DFT results

When ZrTeSe (P-3m1) is calculated with rVV10, the compression modulus is 32 GPa.
We ran MACE-MPA-0 (machine-learned potential) on ordered CsCaP0.5As0.5 (P4mm) and found that its compression modulus is 24 GPa.
When intermetallic Co2Pt2Ni3 (R3m) is calculated with EAM (force field), the compression modulus is 186 GPa.
When SeOI2 (Pmmn) is calculated with rev-vdW-DF2, the compression modulus is 16 GPa.
We ran PET-OMat-S (machine-learned potential) on intermetallic Hf5Mn3 (P4/mmm) and found that its compression modulus is 117 GPa.
We ran HSE06 on Mg6Te5Se (C2/m) and found that its compression modulus is 53 GPa.
When intermetallic MnZn (P4/mmm) (cell parameters taken from MnAl) is calculated with PBEsol, the compression modulus is 117 GPa.
When intermetallic Ca2Ni2Cu (Immm) is calculated with PBEsol, the compression modulus is 72 GPa.
When intermetallic Ca2PdIrIn (Pnma) is calculated with PET-OMat-S (machine-learned potential), the compression modulus is 69 GPa.
When intermetallic Co7Au (Fm-3m) (cell parameters taken from Co7Cu) is calculated with BEEF-vdW, the compression modulus is 261 GPa.
We ran PBEsol on intermetallic TaV2Ni6Hg3 (Cmmm) (cell parameters taken from TaV2Ni6Zn3) and found that its compression modulus is 342 GPa.
We ran HSE06 on intermetallic WAu4 (I4/m) and found that its compression modulus is 189 GPa.
We ran PET-MAD-S 1.6+D3(BJ) (machine-learned potential) on Sb2S2Se (R-3m) and found that its compression modulus is 36 GPa.
When molybdenum iridium silicide (MoIr5Si4) (P4/mmm) is calculated with PBEsol, the compression modulus is 292 GPa.
When potassium sodium manganese chloride (KNaMnCl6) (P312) is calculated with PBEsol, the compression modulus is 13 GPa.
We ran WC on intermetallic Ag6CdIn (P4/mmm) and found that its compression modulus is 115 GPa.
When MnIr3Al2 (P4/mmm) is calculated with MACE-MPA-0 (machine-learned potential) (remark: not the ground state), the compression modulus is 257 GPa.
When intermetallic Lu3Rh2Pt (P4/mmm) is calculated with r2SCAN, the compression modulus is 134 GPa.
We ran PET-OMat-S (machine-learned potential) on Nb10Sn7 (P-31m) (on the lattice of Nb10Pb7) and found that its compression modulus is 76 GPa.
When ZnInAsS (R3m) (cell parameters taken from CdInAsS) is calculated with PBEsol, the compression modulus is 37 GPa.
When ordered TiCuGe0.5Si0.5Sb (P-4m2) is calculated with PBEsol, the compression modulus is 113 GPa.
Measurements on InN (rocksalt, Fm-3m) at ambient pressure find a bulk modulus of 170 GPa. When rock-salt InN (Fm-3m) (at 1 GPa) is calculated with r2SCAN, the compression modulus is 191 GPa.
When Ta3MoN2 (P3m1) is calculated with PBEsol, the compression modulus is 284 GPa.
We ran HSE06 on cobalt tungsten silicide (Co2WSi2) (I4/mmm) and found that its compression modulus is 256 GPa.